Calculated properties

## GeZrO4 (space group Cmmm), (010) facet, 6.7 Å film
r2SCAN+rVV10 results
remark: doubtful: it includes the strain energy of another functional's geometry
surface energy γ: 1.23 J m-2

## cobalt hafnium zirconium silicide Co4HfZrSi4 (space group C2/m)
DFT (PBE) results
lowest optical phonon frequency at Γ (imaginary shown as negative): 99.56 cm^-1

## Pd5Ni intermetallic (space group P-3m1)
MEAM (force field) results
remark: without LO-TO splitting
highest phonon wavenumber at q = 0 (without LO–TO splitting): 226 cm^-1

## Ga2AlP2As (space group P3m1), (11-20) facet, 3.9 Å film
DFT (PBEsol) results
theoretical min. direct gap: 1.948 eV

## hafnium niobium molybdenum nitride HfNb2Mo3N6 (space group P-62m)
r2SCAN+SOC results
remark: doubtful: it includes the strain energy of another functional's geometry
ΔHf: -0.91 eV atom⁻¹

## fcc In, (001) facet, 7.2 Å film
DFT (PBE) results
surface energy γ: 0.34 J m-2
observed: In (I4/mmm): mean surface energy 0.63 J/m² (generally measured just below melting point)

## vanadium niobium oxide VNbO4 (space group P-421m), (100) facet, 7.1 Å film
DFT (PBE) results
net magnetization: 0.33 μ_B/atom

## Ge2S3Se, 2D slab
DFT (LDA) results
remark: doubtful
electron affinity (EA): 5.91 eV

## CsNa2BO3 (space group Pmmn), (100) facet, 5.9 Å film
HSE06@PBE results
electron affinity (EA): 0.93 eV

## ZnSiCS, (11-20) thin film, about 8 Å thick (on the ordered crystal's own axes), with O for the outermost S
HSE06@PBE results
theoretical electronic band gap: 1.40 eV

## Bi2Te2Se (space group R-3m), 2D slab, 2 layers
PBE+D3(BJ) results
cleavage energy Ecl: 0.44 J m-2

## W2Mo2SSe7 (space group Cm), neutral S-on-Se antisite (site 5 of 7), 24-atom cell
rev-vdW-DF2 results
theoretical max. energy gap near EF: 0.766 eV
theoretical electronic gap between occupied and empty levels: 0.766 eV